r2SCAN+rVV10 with HSE06 band edges run on 2H-MoTe2 in P63/mmc, Zn on Mo's site, in the growth that favours it most, with chemical potentials relative to the elements of -1.07 eV for Zn and -0.92 eV for Mo (remark: not checked against measurements) finished: formation energy at the VBM for charge state +2 = 2.73 eV, formation energy at the VBM for charge state +1 = 2.83 eV, formation energy at the VBM for charge state -1 = 3.83 eV, formation energy at the VBM for charge state -2 = 4.73 eV
HSE06 run on 2H-MoSe2 in P63/mmc, vanadium (V, which isn't a vacancy) on Mo's site, with the pure elements as reservoirs (remark: not converged with the cell's size; a hybrid suits this metal reservoir poorly; not checked against measurements) finished: formation energy at the VBM for charge state 0 = 0.03 eV
r2SCAN with HSE06 band edges run on anosovite-type tantalum(V) nitride, Pt dopant on a Ta site, Wyckoff position 8f, coordinated by 6 N at 2.09 Å on average, μ_Pt − μ_Pt(element) = -0.46 eV and μ_Ta − μ_Ta(element) = -1.68 eV (remark: not checked against measurements) finished: formation energy at the VBM for charge state +3 = 3.48 eV, formation energy at the VBM for charge state +2 = 4.89 eV, formation energy at the VBM for charge state +1 = 6.30 eV, formation energy at the VBM for charge state 0 = 6.64 eV, formation energy at the VBM for charge state -1 = 7.21 eV, formation energy at the VBM for charge state -2 = 9.64 eV
r2SCAN with HSE06 band edges run on Zn3MgSe4 in P-43m, No. 215, Ta dopant on a Mg site, atomically ordered alloy, growth limit most favourable to defect formation, tantalum and magnesium chemical potentials of -0.07 and -1.49 eV, respectively, measured from the elements (remark: an unsure finite-size correction; not checked against measurements) finished: formation energy at the VBM for charge state +3 = -1.28 eV
r2SCAN+rVV10 with HSE06 band edges run on galena (lead sulfide), W at an interstitial site, at the chemical-potential limit giving the lowest formation energy, Δμ(W) = -0.07 eV (elemental reference) (remark: a lower state may be missing; not checked against measurements) finished: formation energy at the VBM for charge state +5 = 1.74 eV, formation energy at the VBM for charge state +4 = 1.86 eV, formation energy at the VBM for charge state +3 = 2.54 eV, formation energy with the Fermi level at midgap = 3.47 eV
HSE06 run on HZO (HfZrO4) in P21, No. 4, Rh dopant on a Zr site, ordered compound, μ_i set to the pure elements (remark: not converged with the cell's size; a hybrid suits this metal reservoir poorly; not checked against measurements) finished: formation energy at the VBM for charge state +3 = 7.96 eV
r2SCAN+rVV10 with HSE06 band edges run on GaAlSb2 in P-4m2, C on Ga's site, an ordered alloy, in the growth that favours it most, with chemical potentials relative to the elements of 0 eV for C and -0.41 eV for Ga (remark: not checked against measurements) finished: formation energy at the VBM for charge state 0 = 4.16 eV, formation energy at the VBM for charge state -1 = 5.05 eV
r2SCAN+rVV10 with HSE06 band edges run on alpha-GeSe in Pnma, Cd on Ge's site, in the growth that favours it most, with chemical potentials relative to the elements of -1.03 eV for Cd and 0 eV for Ge (remark: not checked against measurements) finished: formation energy at the VBM for charge state 0 = 0.72 eV, formation energy at the VBM for charge state -1 = 1.76 eV, formation energy at the VBM for charge state -2 = 2.93 eV, formation energy with the Fermi level at midgap = 0.72 eV
HSE06 run on rhombohedral yttrium oxyfluoride, Co dopant on an Y site, using elemental reference phases for the atomic chemical potentials (remark: a hybrid suits this metal reservoir poorly; not checked against measurements) finished: formation energy at the VBM for charge state -3 = 21.76 eV
r2SCAN with HSE06 band edges run on inverse spinel zinc orthostannate in P4122, No. 91, W dopant on a Zn site, at the 4a Wyckoff position, CN = 6 (O), d_avg = 2.13 Å, growth conditions most favourable for incorporation, Δμ(W) = -1.16 eV, Δμ(Zn) = -0.48 eV, zero = pure element (remark: a lower state may be missing; an unsure finite-size correction; not checked against measurements) finished: formation energy at the VBM for charge state +4 = -7.06 eV, formation energy at the VBM for charge state +3 = -5.74 eV, formation energy with the Fermi level at midgap = -0.84 eV
HSE06 run on sinoite (disilicon dinitride oxide), Ta at an interstitial site, using elemental reference phases for the atomic chemical potentials (remark: a lower state may be missing; a hybrid suits this metal reservoir poorly; not checked against measurements) finished: formation energy at the VBM for charge state +2 = -0.20 eV
r2SCAN with HSE06 band edges run on GaAl3P4 in P-43m, Cd on Al's site, an ordered alloy, in the growth that favours it most, with chemical potentials relative to the elements of -0.07 eV for Cd and -1.23 eV for Al (remark: not converged with the cell's size; not checked against measurements) finished: formation energy at the VBM for charge state 0 = 1.41 eV
r2SCAN with HSE06 band edges run on AlInP2 in P-4m2, No. 115, H dopant on a P site, growth conditions chosen to minimise the dopant's formation energy, chemical potentials of -0.71 eV (H) and -0.76 eV (P) referenced to the elements (remark: an unsure finite-size correction; not checked against measurements) finished: formation energy at the VBM for charge state -3 = 9.47 eV
HSE06 run on rhombohedral lanthanum aluminate, Rh dopant on an Al site, using elemental reference phases for the atomic chemical potentials (remark: a hybrid suits this metal reservoir poorly; not checked against measurements) finished: formation energy at the VBM for charge state -2 = 15.48 eV
r2SCAN+rVV10 with HSE06 band edges run on alpha-bismuth telluride, Co at an interstitial site, at the chemical-potential limit giving the lowest formation energy, Δμ(Co) = 0 eV (elemental reference) (remark: a lower state may be missing; the defect may not keep this charge in a larger cell; not checked against measurements) finished: formation energy at the VBM for charge state +4 = 1.25 eV
r2SCAN with HSE06 band edges run on zinc-blende GeSi in F-43m, No. 216, Sc dopant on a Si site, growth conditions chosen to minimise the dopant's formation energy, chemical potentials of -1.79 eV (Sc) and 0 eV (Si) referenced to the elements (remark: a lower state may be missing; not checked against measurements) finished: formation energy at the VBM for charge state 0 = 3.27 eV
r2SCAN with HSE06 band edges + a hydrogenic model with r2SCAN's band mass run on AlGa3P4 in P-43m, No. 215, Mg dopant on a Ga site, atomically ordered alloy, growth limit most favourable to defect formation, magnesium and gallium chemical potentials of -1.25 and -0.86 eV, respectively, measured from the elements (remark: not checked against measurements) finished: formation energy at the VBM for charge state 0 = 1.58 eV
r2SCAN with HSE06 band edges run on MgZnO2 in Pmc21, interstitial Au, an ordered alloy, in the growth that favours it most, with chemical potentials relative to the elements of 0 eV for Au (remark: a lower state may be missing; an unsure finite-size correction; not checked against measurements) finished: formation energy at the VBM for charge state +2 = 1.20 eV
r2SCAN with HSE06 band edges run on YAG (YAG) in Ia-3d, No. 230, Er dopant on an Al site, at the 16a Wyckoff position, CN = 6 (O), d_avg = 1.92 Å, growth conditions most favourable for incorporation, Δμ(Er) = -1.31 eV, Δμ(Al) = -0.2 eV, zero = pure element (remark: not converged with the cell's size; the guest's 4f shell is frozen; not checked against measurements) finished: formation energy at the VBM for charge state 0 = 1.00 eV, formation energy with the Fermi level at midgap = 1.00 eV
r2SCAN+rVV10 with HSE06 band edges run on orthorhombic Sb2Se3 in Pnma, Sn on Se's site, on the 4c site with 3 Sb neighbours at a mean 2.87 Å, in the growth that favours it most, with chemical potentials relative to the elements of -0.47 eV for Sn and -0.48 eV for Se (remark: not checked against measurements) finished: formation energy at the VBM for charge state +4 = -1.05 eV, formation energy at the VBM for charge state +3 = -0.24 eV, formation energy at the VBM for charge state +2 = 0.12 eV, formation energy at the VBM for charge state +1 = 0.95 eV, formation energy at the VBM for charge state 0 = 1.31 eV, formation energy with the Fermi level at midgap = 1.31 eV
r2SCAN with HSE06 band edges run on tausonite (strontium titanate), Y dopant on a Ti site, growth conditions chosen to minimise the dopant's formation energy, chemical potentials of -8.04 eV (Y) and -8.87 eV (Ti) referenced to the elements (remark: not checked against measurements) finished: formation energy at the VBM for charge state +1 = 1.88 eV
r2SCAN with HSE06 band edges run on InAl3As4 in P-43m, Pb on Al's site, an ordered alloy, in the growth that favours it most, with chemical potentials relative to the elements of -0.18 eV for Pb and -1.24 eV for Al (remark: not checked against measurements) finished: formation energy at the VBM for charge state +1 = -0.19 eV, formation energy at the VBM for charge state 0 = 1.15 eV, formation energy at the VBM for charge state -1 = 2.93 eV, formation energy with the Fermi level at midgap = 0.89 eV
r2SCAN+rVV10 with HSE06 band edges run on BiSbTe3 in P2/m, Ti on Bi's site, an ordered alloy, in the growth that favours it most, with chemical potentials relative to the elements of -2.07 eV for Ti and -0.34 eV for Bi (remark: an unsure finite-size correction; not checked against measurements) finished: formation energy at the VBM for charge state +1 = 0.26 eV, formation energy at the VBM for charge state 0 = 0.62 eV, formation energy at the VBM for charge state -1 = 1.27 eV, formation energy with the Fermi level at midgap = 0.56 eV
r2SCAN+rVV10 with HSE06 band edges run on CdMg3Te4 in P-43m, No. 215, Ta dopant on a Mg site, atomically ordered alloy, growth limit most favourable to defect formation, tantalum and magnesium chemical potentials of -0.09 and -1.42 eV, respectively, measured from the elements (remark: an unsure finite-size correction; not checked against measurements) finished: formation energy at the VBM for charge state +3 = -0.09 eV